{"formula": "α-cristobalite SiO2(101) with 4.9 single silanols per nm²", "case": "etch step (*CH2)SiF(CH3)2 + HF(g) → *CH3 + SiF2(CH3)2(g) (HF breaking the last Si-C back bond), 1.63 nm² cell", "xc": "r2SCAN+rVV10", "remark": "this method missed its lab check on barriers", "intrinsic activation barrier (referenced to the adsorbed reactants) [eV]": 1.51, "ETS (relative to separated reactants) [eV]": 1.13, "reverse barrier from the adsorbed products [eV]": 2.72}